First-principles data

crystal & space group & system & theory & remark & result \\
\hline
HfSiO4 & I41/amd & Y on Si's site, in the growth that favours it most, with chemical potentials relative to the elements of -8.34 eV for Y and -7.1 eV for Si & r²SCAN with HSE06 band edges + a polaron self-interaction correction & not converged with the cell's size; not checked against measurements & formation energy at the VBM for charge state 0 5.54 eV \\
In-Zn-O in the amorphous phase (In:Zn at. ratio 2:1) & - & In atom (bonded to 5 O; to 6 O without the defect; 2.25 Å from the defect) at an O vacancy (charge 0; the missing O was bonded to 3 In; nearest metals In at 1.6 Å, In at 2.0 Å, In at 2.3 Å, In at 3.6 Å and In at 3.6 Å) & r²SCAN & such values missed their lab check, which had only other elements; a learned potential made the glass; it may ionize in a larger cell & ¹¹⁵In NMR quadrupolar coupling parameter C_Q 181 MHz; EFG asymmetry parameter η 0.30 \\
isolated system of one neutral antimony atom and one neutral tungsten atom & - & lowest state found, referenced to the free atoms & scalar-relativistic ωB97M-V & not checked against measurements & E_int at R = 0.9 Å 458.2 eV; E_int at R = 1 Å 291.3 eV \\
Mg-Au-Ga compound MgAuGa & P-62m & relaxed using the r2SCAN functional & r²SCAN with spin–orbit coupling + Boltzmann transport with a constant mean free path & the same calculation in r2SCAN missed its lab check; the mean Hall coefficient's sign depends on the scattering that is assumed & apparent Hall density at T = 295 K based on the magnitude of the average R_H 7.90 ×10²² cm⁻³; μ_Hall/ℓ (T = 295 K, MFP ℓ in nm) 0.518 cm²/(V s) \\